First-principles data

We ran PBEsol+DMFT on orthorhombic Gd2MnFe2 (Immm, no. 71) (at 2.5 GPa) (remark: 4f levels left out) and found that its calculated band gap is 0.00 eV.
When orthorhombic InGa3PAs3 (Pmm2, no. 25) is calculated with hybrid DFT (HSE06), the calculated band gap is 1.16 eV.
When Ti5TaIr2 (P-4m2) is calculated with LAK, the calculated band gap is 0.00 eV.
When tetragonal YCoSi (P4/nmm, no. 129) is calculated with hybrid DFT (HSE06) (remark: doubtful: it relaxed to a cell whose proportions differ from the given one's by over 8%), the calculated band gap is 0.00 eV.